When Ba2 O8 Sr1 V2 (#166) is calculated with DD-r2SCANH, the calculated band-gap energy is 6.83 eV.

We ran HSE06+D3(BJ) on Bi3S3O2 (I4/mmm) (+3% uniaxial strain along [100]) and found that its calculated band-gap energy is 0.39 eV.